According to vdW-DF-C09, neutral hydrogen in an interstitial position (H_{i}) in TaMoN2 (P3m1, No. 156) (32-atom cell, from the pure elements) (remark: doubtful: it includes the strain energy of another functional's geometry) has a formation energy of 1.34 eV. At the PBEsol level, Ti2CN (10-10) (R-3m, No. 166) (3.5 Å film) shows a workfunction of 3.27 eV.